First-principles data

Task: estimate the ωB97X-D3(BJ) result for gaseous SbH2(NEtMe)⁻ (doublet, anion of: (ethylmethylamido)dihydridoantimony) (remark: the ion is at best metastable).
Answer: minimum center–ligand bond length r(Sb–H) 1.718 Å, max. central atom-ligand distance d(Sb-H) 1.819 Å, distance between Sb and N 2.301 Å, θ(H–Sb–H) 85 deg, minimum H-Sb-N angle 81 deg and maximum H-Sb-N angle 141 deg

Task: estimate the PBE0-D3(BJ) result for gaseous SbH2(NMe2).
Answer: shortest Sb–H bond distance between the central atom and a ligand 1.712 Å, d_max(Sb-H), center to ligand 1.731 Å, coordination bond length Sb-N, central atom to ligand 2.033 Å, IAO charge on the central Sb 0.58 e and Bader partial charge on the Sb centre 1.20 e

Task: estimate the ωB97X-D3(BJ) result for gaseous SbH2Cl⁺ (doublet, rearranged, cation of: chlorodihydridoantimony).
Answer: closest Sb-H distance 1.699 Å and distance between Sb and Cl 2.596 Å